c-BN, point defect Co_B, charge +1, spin 1/2, about Cs symmetry, nucleus: N with 4 B at 1.54 to 1.57 Å, 3.96 Å from the atom with the most spin / HSE06 / smallest-magnitude principal value of the ¹⁴N hyperfine tensor: 3.50 MHz / ¹⁴N principal hyperfine coupling constant (middle by magnitude): 3.56 MHz / largest-magnitude principal component of the nitrogen-14 hyperfine interaction: 6.55 MHz / core polarisation term of the ¹⁴N isotropic HFCC: -0.82 MHz